DFT results

According to DFT (r2SCAN), CaTiF6 (space group Fm-3m) has a first-neighbor distance r(Ti–F) of 1.87 Å and a first-neighbor distance r(Ca–F) of 2.25 Å.

According to DFT (r2SCAN), tetragonal Ti2MnFe (space group P4/mmm) has a ⟨q_Bader⟩(Ti) of 1.20 e, a ⟨q_Bader⟩(Mn) of -1.06 e and a ⟨q_Bader⟩(Fe) of -1.35 e.

According to r2SCAN+U, monoclinic RbTl2MoF6 (space group P21/c) has a ⟨q_Bader⟩(Rb) of 0.91 e, a ⟨q_Bader⟩(Tl) of 0.87 e, a ⟨q_Bader⟩(Mo) of 2.15 e and a ⟨q_Bader⟩(F) of -0.80 e.

At the DFT (r2SCAN) level, Ni4Al11 (space group P-1) shows an interband imaginary permittivity ε″ at 3 eV of 17 and an interband imaginary permittivity ε″ at 5 eV of 8.0.